Calculated properties

## tetragonal MnRh₂Sb
SevenNet-0 (machine-learned potential) results
remark: doubtful: it relaxed to a cell whose proportions differ from the given one's by over 8%; without LO-TO splitting
highest optical phonon frequency at Γ: 175 cm^-1

## lead oxide (PbO) [#225]
MACE-MPA-0 (machine-learned potential) results
bulk modulus: 94 GPa
experimental value: PbO (massicot, Pbcm): bulk modulus 22.7 GPa (single crystal, isothermal, single-crystal XRD compression)

## Fe7Ni [Pmmm]
PET-OMat-S (machine-learned potential) results
enthalpy of formation: 0.0 eV/atom

## bismuth indium sulfide (BiInS₃) [#160]
SCAN+rVV10 results
electron effective mass m*: 0.25 m_0

## LiCe2OsO6 [P21/c]
r2SCAN results
remark: doubtful
electron effective mass m*: 6.46 m_0

## cobalt nickel silicide (CoNi₂Si₂) [#139]
LDA results
net magnetic moment μ: 0.2 μB/atom

## tantalum tin sulfide (Ta₂SnS₆) [#1], P1 ordering
r2SCAN+D3(BJ) results
atomic volume: 22 Å3/atom

## Li3PO4 [Pnma], +1% biaxial strain in the (010) plane
PET-OMAD-S (machine-learned potential) results
E_strain: 0.661 meV/atom
average in-plane stress (tensile positive): 1.080 GPa

## C₃H₆CrN₂O₆ [#11]
LDA+U results
computed E_g^dir: 1.473 eV

## intermetallic PdFe [#221], at the lattice parameters of CoFe
PBEsol results
net magnetic moment μ: 1.6 μB/atom
experimental value: unstrained PdFe (disordered fcc, Fm-3m): saturation moment per atom 1.5 μB (298 K, atomically disordered)

## ordered Cs₀.₅K₀.₅CaP [#99]
HSE06 results
enthalpy of formation: -0.8 eV/atom

## SrHfSb₂O₈ [#164]
HSE06 results
computed VBM–CBM gap: 4.1 eV

## Fe₂CrCSn [#123], -2% biaxial strain parallel to (001)
HSE06 results
computed VBM–CBM gap: 0.0 eV

## As₂TeSeBr₂ [#6]
DD-r2SCANH results
computed E_g^dir: 1.456 eV

## tin niobium platinum selenide (SnNbPt₂Se₈) [#10]
r2SCAN+rVV10 results
enthalpy of formation: -0.5 eV/atom

## silver aluminum fluoride (Ag₃AlF₈) [#21], uniaxially strained by +1% along [100]
PBEsol results
density of electronic states g(E) within roughly 0.4 eV on either side of the Fermi level: 0.510 states/eV per atom
E_strain: -0.010 meV/atom
longitudinal stress in uniaxial tension (+) or compression (−): 0.263 GPa

## indium gallium aluminum antimonide (InGaAlSb₃) [#1], Cm ordering
r2SCAN results
remark: doubtful: the cells may differ in a second way, such as a distortion that only some of them made, so their differences needn't come from the stated change
density of electronic states g(E) within roughly 0.4 eV on either side of the Fermi level: 0.424 states/eV per atom

## BaSi₇P₁₀ [#1]
SCAN results
computed E_g^dir: 1.086 eV

## rhombohedral LaGaO3 [R-3c], +5.4% shear strain between [0001] and [1-100]
OFR2 results
electron effective mass m*: 0.47 m_0

## Ag₃NbSeTe₃ [#160]
HSE06 results
atomic volume: 33 Å3/atom

## Re5Fe [Cmmm]
EV93 results
computed VBM–CBM gap: 0.0 eV

## Mg3Ga2O6 [R3m]
HSE06 results
atomic volume: 11 Å3/atom

## intermetallic Ir₂Co₈NiRu [#5]
PET-OMat-S (machine-learned potential) results
bulk modulus: 170 GPa

## Cu₂ZnGeS₄ [#40], -1.5% biaxial strain parallel to (100)
HSE06 results
density of electronic states g(E) within roughly 0.4 eV on either side of the Fermi level: 0.188 states/eV per atom

## Zr3CuAs [Cmcm]
BEEF-vdW results
enthalpy of formation: -0.4 eV/atom

## ordered Nb₀.₇₅Ta₀.₂₅Ru [#123]
MACE-MPA-0 (machine-learned potential) results
elastic stiffness coefficient c44: 35.83 GPa
Hill-averaged Poisson ratio: 0.358
polycrystalline P-wave velocity: 4.926 km s⁻¹
shear sound speed (polycrystalline): 2.314 km s⁻¹
elastic Debye temperature θ_D: 306.7 K

## sodium iron tin sulfide (Na₂FeSnS₄) [#42], at the lattice parameters of Ag₂FeSnS₄
LDA results
maximum local spin moment: 2.920 μ_B

## titanium vanadium silicide (TiVSi) [#129]
MACE-MPA-0 (machine-learned potential) results
remark: without LO-TO splitting
highest optical phonon frequency at Γ: 375 cm^-1

## strontium selenide (Sr₂Se₃) [#2]
AM05 results
enthalpy of formation: -1.5 eV/atom

## europium copper silicide (EuCu₂Si₂) [#139], pressurized to 16 GPa
PBEsol results
density of electronic states g(E) within roughly 0.2 eV on either side of the Fermi level: 1.179 states/eV per atom
DOS spin polarization near E_F: 76.41 %
maximum local spin moment: 6.344 μ_B

## intermetallic IrRh₆In [#123]
r2SCAN+SOC results
atomic volume: 14 Å3/atom

## CaTiGe₂O₇ [#5], -1% biaxial strain parallel to (001)
r2SCAN results
atomic volume: 12 Å3/atom